Calculations on HfZrWN3 (#156) with PBEsol yield an E_form of -1.33 eV/atom.
Calculations on TiTaNbRu3 (#38) (-1.2% (010) biaxial strain) with r²SCAN yield a distance from Ti to its farthest first-shell neighbor of 2.701 Å and a relative change in the (010) interplanar spacing of 1.206 %.
With r²SCAN0, we obtain for Mg3Al2N4 (#15) (-1.2% uniaxial deformation along [100]) a calculated min. direct gap of 5.290 eV.
With PBE, we obtain for YbTiWO6 (#99) an E_form of -2.70 eV/atom.
Calculations on HfZrC2 (#166) with LAK yield a density of states within about 0.4 eV of the Fermi energy of 0.125 states/eV per atom.
With PBE+D3(BJ), we obtain for ScSb3Se2Te4 (#6) a density of 6.182 g/cm³, a mean nearest-neighbor separation of 2.869 Å, a unit-cell parameter a of 7.216 Å, a lattice constant b of 4.132 Å, a unit-cell edge length c of 10.02 Å and an interaxial angle β in the conventional cell of 104.2 degrees.
Calculations on SiSn (Pmma) with r²SCAN yield a minimum optical phonon frequency ω_min at the Γ point (imaginary modes negative) of 13.58 1/cm.
With PBE+U, we obtain for Y2SbVO7 (#74) a maximum atom-resolved spin moment of 1.880 Bohr magnetons.
Calculations on NbW3S8 (Pmm2) with r²SCAN+rVV10 yield a cell volume per atom of 18.4 Å3/atom.
With PBEsol, we obtain for GaAlAsSb (#160) (-2% uniaxial deformation along [0001]) a unit-cell parameter a of 4.189 Å, a unit-cell edge length c of 20.07 Å, a density of 4.791 g/cm³, a mean nearest-neighbor separation of 2.495 Å, a shortest Sb nearest-neighbour distance of 2.588 Å and a distance from Sb to its farthest first-shell neighbor of 2.639 Å.
With MS2, we obtain for Ge11Si (#8) a calculated min. direct gap of 0.287 eV.
With r²SCAN, we obtain for Cd2HgSeTe2 (#156) (-0.75% (0001) biaxial strain) a calculated bandgap of 0.00 eV.
With LDA, we obtain for BaPbSO6 (#216) a minimum optical phonon frequency ω_min at the Γ point (imaginary modes negative) of -65.82 1/cm.
With LDA, we obtain for PtAg (#123) a density of states within about 0.2 eV of the Fermi energy of 0.639 states/eV per atom.
Calculations on Cu3Co2Ni (#123) with PBE yield a cell volume per atom of 11.5 Å3/atom.
With PBEsol, we obtain for Ga3AlO6 (#8) (+1% uniaxial deformation along [010]) a unit-cell parameter a of 12.13 Å, a lattice constant b of 3.055 Å, a unit-cell edge length c of 5.769 Å, a density of 5.310 g/cm³, a mean nearest-neighbor separation of 1.838 Å and a shortest Al nearest-neighbour distance of 1.780 Å.
With PBE+U, we obtain for Mg3CoCr8O16 (#8) a cell volume per atom of 10.8 Å3/atom.
Calculations on a free-standing 2D crystal of Mg2GeSe6S with revPBE yield an electron affinity χ of 4.48 eV.
With PBE, we obtain for InTaO2S2 (#65) a unit-cell parameter a of 6.752 Å, a lattice constant b of 8.894 Å, a unit-cell edge length c of 3.403 Å, a density of 6.369 g/cm³ and a mean nearest-neighbor separation of 2.176 Å.
Calculations on Ga2BiBr (#187) with MACE-MPA-0 (machine-learned potential) (remark: doubtful: it includes the strain energy of another functional's geometry) yield an E_form of -0.19 eV/atom.
With rVV10, we obtain for WMo3Te8 (#44) (+0.75% uniaxial deformation along [001]) a cell volume per atom of 26.7 Å3/atom.
Calculations on cubic perovskite PbTiO3 (Pmmm initial structure) with PBEsol0 yield a calculated bandgap of 3.38 eV.
Calculations on HfMoN2 (P-3m1) (+1% biaxial strain in the (11-20) plane) with PET-MAD-S 1.6 (machine-learned potential) yield a cell volume per atom of 11.2 Å3/atom.
With PBE, we obtain for HfZr3Si4 (Pmmm) a cell volume per atom of 18.2 Å3/atom.